## AuNbS3 (space group Cmcm)
r²SCAN results
C44: 58.9 GPa
C55: 53.9 GPa
C66: 15.9 GPa

## orthorhombic (NH4)2H2P2O6 (space group Pccn)
r2SCAN+rVV10 shifted to the HSE06 gap results
n∞: 1.55
electronic contribution to the dielectric constant: 2.39
RI at 589 nm: 1.56
long-wavelength Δn: 0.013
birefringence at a wavelength of 589 nm: 0.011
νd: 64

## tetragonal BaMnGa2Ge (space group P4/mmm)
r²SCAN results
C11: 156 GPa
C12: 5.6 GPa
C13: 0.5 GPa
C33: 154 GPa
C44: 22.2 GPa
C66: 26.5 GPa

## tetragonal Ti2PtZn2 (space group I4/mmm)
r²SCAN results
optical absorption per unit volume of a small spherical particle in water between 400 and 700 nm: 13 μm²/μm³
optical absorption per unit volume of a small spherical particle in water between 700 and 1350 nm: 5.6 μm²/μm³

## Hf2RhGe (space group P21/m)
r²SCAN results
interband imaginary permittivity ε″ at 0.5 eV: 66
interband imaginary permittivity ε″ at 0.75 eV: 41
interband imaginary permittivity ε″ at 1 eV: 32
interband imaginary permittivity ε″ at 1.25 eV: 26
interband imaginary permittivity ε″ at 1.5 eV: 19
interband imaginary permittivity ε″ at 2 eV: 18

## rhombohedral Sr2CaPd6PtB2 (space group R-3m)
r²SCAN results
interband imaginary permittivity ε″ at 3 eV: 8.5
interband imaginary permittivity ε″ at 5 eV: 5.7

## monoclinic Ca3CoGa3 (space group C2/m)
r²SCAN results
density of electronic states at εF: 0.50 per eV per atom

## rhombohedral Ba2PdZn6Al (space group R-3m)
r²SCAN results
interband imaginary permittivity ε″ at 0.5 eV: 93
interband imaginary permittivity ε″ at 0.75 eV: 46
interband imaginary permittivity ε″ at 1 eV: 33
interband imaginary permittivity ε″ at 1.25 eV: 31
interband imaginary permittivity ε″ at 1.5 eV: 33
interband imaginary permittivity ε″ at 2 eV: 16